DFT results

O vacancy–H complex in the interface region of Al2O3 on the In-terminated (001) surface of InP, 0.1 Å into the amorphous Al2O3 from interface 1, the upper cation-terminated (001) face of InP against Al2O3 by TASK (remark: one site in one model; the passivant doesn't stay bonded at the defect; a nearby site is lower; a lower state of another sort isn't counted; includes a wider rearrangement of the stack; the same calculation in HSE06 missed its lab check) → trap energy ET − EV for the +3/+1 transition, with respect to the InP valence band 0.53 eV